Task: estimate the PBE result for MgO (Cmc21).
Answer: crystallographic density D_x 2.756 g/cm³, mean NN distance 1.990 Å, lattice constant a 3.312 Å, length of lattice vector b 5.736 Å, c-axis lattice parameter 5.113 Å and average Mg-site bond length (4 nearest neighbors) 1.994 Å
Experiment gives MgO (periclase, cubic, Fm-3m) a density of 3.6 g/cm³.